Calculated properties

Crystal; Space group; System; Method; Remark; Work function [eV]
rhombohedral Ti2Co3Al2; R3m; (11-20) facet, 6.9 Å thick; r2SCAN meta-GGA; doubtful: the cells may differ in a second way, such as a distortion that only some of them made, so their differences needn't come from the stated change; 3.68
rhombohedral Nb3W2Mo2; R-3m; (10-11) facet, 11.5 Å thick; HISS; -; 4.11
tetragonal Ti2WSi2; P4/mbm; (101) facet, 10.6 Å thick; DFT (PBEsol); -; 4.03
Ru3ZnSi2; P4/mmm; (110) surface, 8.2 Å film; DFT (PBEsol); -; 4.85
LaPdZnGa2; I-4m2; (100) surface, 6.5 Å film; HSE06 hybrid DFT; -; 3.61
cubic CeAgCd2; Fm-3m; (110) facet, 5.0 Å thick; MVS; -; 3.55
tetragonal LaRhSn3; I4mm; (100) facet, 7.1 Å thick; HSE06 hybrid DFT; -; 4.11
Ba3LaAg4; P4/mmm; (110) surface, 11.1 Å film; DFT (PBEsol); -; 2.43
ScPt; -; (110) film, slab thickness of about 14 Å; GAM; -; 3.46
hexagonal Cu3Zn; P6_3/mmc; (10-10) facet, 8.8 Å thick; DFT (PBEsol); -; 4.71
monoclinic Y6CSe3S2; C2/m; (010) facet, 5.8 Å thick; HSE06 hybrid DFT; -; 2.61
orthorhombic Y3GaSe2; Immm; (010) facet, 11.5 Å thick; r2SCAN+rVV10; -; 3.46